Simulation summary

| Crystal | Space group | System | Method | Remark | Result |
|---|---|---|---|---|---|
| hexagonal Mg15Si | P-6m2 | neutral vacancy on the Mg sublattice (site 4 of 5), supercell size: 48 atoms, chemical potential limit: Si-rich | HSE | doubtful: it includes the strain energy of another functional's geometry | energy of formation 0.62 eV |
| orthorhombic Mn2Fe3Ni7 | F222 | - | LDA | - | density of states within about 0.4 eV of the Fermi energy 1.323 states/eV per atom; spin polarization near EF -17.76 %; largest local magnetic moment (spin contribution) 2.863 μB |